crystal	symmetry	system	theory	result	expt.
CaGaGeH	P3m1	-	PBE	lowest optical phonon at the zone centre (negative if imaginary) 133.6 cm⁻¹	-
NiSi2	Fm-3m	-	PBE	lowest optical phonon at the zone centre (negative if imaginary) 295.9 cm⁻¹	-
alpha-NaFeO2-type NaInO2	-	using the CuInO2 cell parameters	PBE	lowest optical phonon at the zone centre (negative if imaginary) -195.0 cm⁻¹	-
wurtzite AlN	-	(10-10) in-plane biaxial strain of +0.5%	PBE	lowest optical phonon at the zone centre (negative if imaginary) 235.6 cm⁻¹; mean electronic relative permittivity 4.558	unstrained AlN (P63mc): electronic permittivity 4.6
CeB6	Pm-3m	-	PBE	lowest optical phonon at the zone centre (negative if imaginary) 173.6 cm⁻¹	-
HfTaSnO6	Imm2	-	SevenNet-0 (machine-learned potential)	lowest optical phonon at the zone centre (negative if imaginary) -168.4 cm⁻¹	-
MoSSe	-	sheet, both in-plane lattice constants changed by +1%	SevenNet-0 (machine-learned potential)	lowest optical phonon at the zone centre (negative if imaginary) 149.4 cm⁻¹	-
PbCl2	-	sheet, both in-plane lattice constants changed by +3%	PBEsol	lowest optical phonon at the zone centre (negative if imaginary) 74.57 cm⁻¹	-
KBiZr2Se6	P4/mmm	-	MACE-MPA-0 (machine-learned potential)	lowest optical phonon at the zone centre (negative if imaginary) -75.73 cm⁻¹	-
KCuO	F-43m	-	MACE-MPA-0 (machine-learned potential)	lowest optical phonon at the zone centre (negative if imaginary) 47.57 cm⁻¹	-
Ga2PAs	P3m1	on the lattice of In2PAs	GFN1-xTB (tight binding)	lowest optical phonon at the zone centre (negative if imaginary) 47.86 cm⁻¹	-
Sn8Ge7C	F-43m	-	GFN1-xTB (tight binding)	lowest optical phonon at the zone centre (negative if imaginary) -26.49 cm⁻¹	-
Ga3AlAs3Sb	Pmm2	-	GFN1-xTB (tight binding)	lowest optical phonon at the zone centre (negative if imaginary) 18.49 cm⁻¹	-
CuAlTe2	R-3m	-	PET-MAD-S 1.6 (machine-learned potential)	lowest optical phonon at the zone centre (negative if imaginary) 52.81 cm⁻¹	-
InS	I4/mcm	-	r2SCAN	lowest optical phonon at the zone centre (negative if imaginary) -50.75 cm⁻¹	-
GeS2	-	sheet, both in-plane lattice constants changed by +0.8%	SevenNet-l3i5 (machine-learned potential)	lowest optical phonon at the zone centre (negative if imaginary) 117.1 cm⁻¹	-